{"formula": "BaCuSn", "sg": "C2/m", "case": "(010) surface, 4.4 Å film", "xc": "r2SCAN+SOC", "density of states within about 0.2 eV of the Fermi level [states/eV per atom]": 0.552}
{"formula": "HgZn₂SSe₂", "sg": "P3m1", "case": "aluminum-for-mercury substitution (AlHg), substitution level 1/4", "xc": "AM05", "theoretical widest gap near the Fermi level [eV]": 0.490, "theoretical gap between filled and empty levels [eV]": 0.000}
{"formula": "SrAl2Te4", "sg": "P4/nbm", "xc": "DFT (PBEsol)", "elastic Debye temperature [K]": 195.5}
{"formula": "LuPdAl(10-10) surface", "sg": "P-62m", "case": "thickness t = 18.6 Å", "xc": "hybrid DFT (HSE06)", "theoretical band gap [eV]": 0.00}
{"formula": "D024 TiNi₃(0001) surface", "case": "thickness t = 6.2 Å", "xc": "DFT (r2SCAN)", "work function [eV]": 5.01}
{"formula": "HfTa₅W₆(001) surface", "sg": "Immm", "case": "thickness t = 13.7 Å", "xc": "hybrid DFT (HSE06)", "work function [eV]": 4.99}
{"formula": "CsRbHOCl", "sg": "Cm", "xc": "N12", "mean electron mass [electron masses]": 0.45}
{"formula": "Pb₃Sn₂STe₄(11-20) surface", "sg": "R3m", "case": "thickness t = 6.7 Å", "xc": "DFT (r2SCAN)", "ionization potential [eV]": 4.58}
{"formula": "Nb4Ru", "sg": "C2/m", "case": "(100) surface, 12.9 Å film", "xc": "r2SCAN+SOC", "density of states within about 0.2 eV of the Fermi level [states/eV per atom]": 0.898}
{"formula": "ScInS₃", "sg": "P2₁/m", "xc": "HSE06+D3", "mean electron mass [electron masses]": 0.84}
{"formula": "Cu6InGa", "sg": "P-6m2", "case": "neutral Ga-on-Cu antisite (site 2 of 2), 24-atom cell, from the pure elements", "xc": "MACE-MPA-0 (machine-learned potential)", "defect formation energy [eV]": 0.08}
{"formula": "PbSnSSe", "sg": "P21/m", "case": "(010) surface, 6.3 Å film", "xc": "DFT (r2SCAN)", "theoretical smallest direct gap [eV]": 1.069}
{"formula": "YMnAu₄(110) surface", "sg": "P4/mmm", "case": "thickness t = 7.5 Å", "xc": "PBEsol+DMFT", "largest lasting moment of a d shell in the paramagnet [μB]": 4.017, "largest instantaneous moment of a d shell [μB]": 4.088}
{"formula": "Cd3Hg2S2Te3", "sg": "R3m", "case": "(11-20) surface, 8.8 Å film", "xc": "r2SCAN+D3(BJ)", "ionization potential [eV]": 5.53}
{"formula": "Si₄Se₃S", "sg": "P1", "xc": "hybrid DFT (HSE06)", "remark": "doubtful: it includes the strain energy of another functional's geometry", "energy of formation [eV per atom]": -0.36}
{"formula": "CaCoS₂O₈", "sg": "C2/m", "case": "neutral copper interstitial (Cuᵢ), supercell size: 36 atoms", "xc": "DFT (PBEsol)", "net spin moment of the cell [μB]": 8, "largest spin moment on one atom [μB]": 2.338}
{"formula": "Fe₂Co₃", "sg": "I4/mmm", "xc": "hybrid DFT (HSE06)", "density of states within about 0.4 eV of the Fermi level [states/eV per atom]": 0.218, "spin polarisation near the Fermi level [%]": -4.61, "largest spin moment on one atom [μB]": 3.216}
{"formula": "D4-ordered AgSbTe₂(110) surface", "case": "thickness t = 15.0 Å", "xc": "DFT (PBEsol)", "work function [eV]": 4.29}
{"formula": "La₆Ir₂PtNi", "sg": "R3", "case": "palladium-for-platinum substitution (PdPt), substitution level 1/4", "xc": "hybrid DFT (HSE06)", "density of states within about 0.4 eV of the Fermi level [states/eV per atom]": 0.609}
{"formula": "Al₂AsSb", "sg": "C2/m", "case": "germanium-for-antimony substitution (GeSb), substitution level 1/18", "xc": "DFT (r2SCAN)", "remark": "doubtful: it includes the strain energy of another functional's geometry", "substitution energy [eV]": 0.45}
{"formula": "RuSn", "sg": "Pm-3m", "xc": "DFT (r2SCAN)", "lattice constant a [Å]": 3.207}
{"formula": "TiAgAl₂", "sg": "I-4m2", "xc": "PBEsol+SOC", "elastic Debye temperature [K]": 414.7}
{"formula": "In3Ga2Sn2", "sg": "C2/m", "case": "(100) surface, 10.2 Å film", "xc": "DFT (r2SCAN)", "remark": "doubtful: it includes the strain energy of another functional's geometry", "surface energy [J/m²]": 0.40}
{"formula": "In₃Se₂S₂(110) surface", "sg": "C2/m", "case": "thickness t = 11.1 Å", "xc": "DFT-LDA", "density of states within about 0.2 eV of the Fermi level [states/eV per atom]": 0.253}
{"formula": "Ga2AlB2As5", "sg": "Cm", "case": "(010) surface, 7.4 Å film", "xc": "DFT (r2SCAN)", "surface energy [J/m²]": 0.75}
{"formula": "SnSi₂Ge₃", "sg": "P2₁", "case": "neutral tin antisite on the germanium site (SnGe) (next to 1 Si and 3 Sn), supercell size: 24 atoms", "xc": "HISS", "density of states within about 0.4 eV of the Fermi level [states/eV per atom]": 0.051}
{"formula": "CuAsF5", "sg": "C2/c", "case": "sheet, 2 layers", "xc": "r2SCAN+D4", "remark": "not the ground state", "hole mass (harmonic mean over directions) [m_e]": 1.440, "largest spin moment on one atom [μB]": 0.785}
{"formula": "Mg₄Pd₂Ag₃", "sg": "P-3m1", "case": "cadmium-for-magnesium substitution (CdMg) (next to 7 Ag, 4 Mg and 3 Pd), substitution level 1/16", "xc": "SCAN+rVV10", "density of states within about 0.4 eV of the Fermi level [states/eV per atom]": 0.331}
{"formula": "GaTaO4", "sg": "Pna21", "case": "(100) surface, 8.4 Å film", "xc": "TM", "electron affinity [eV]": 4.44}
{"formula": "La₂YSb₂", "sg": "P4/mbm", "xc": "DFT (PBEsol)", "lowest optical phonon at the zone centre (negative if imaginary) [cm⁻¹]": 61.97}
{"formula": "Sc₆RuP₂(10-10) surface", "sg": "P-62m", "case": "thickness t = 12.4 Å", "xc": "hybrid DFT (HSE06)", "work function [eV]": 2.78}
{"formula": "Pd5Ni2", "sg": "I4/mmm", "xc": "DFT-LDA", "density of states within about 0.2 eV of the Fermi level [states/eV per atom]": 1.849, "spin polarisation near the Fermi level [%]": -35.40, "largest spin moment on one atom [μB]": 0.759}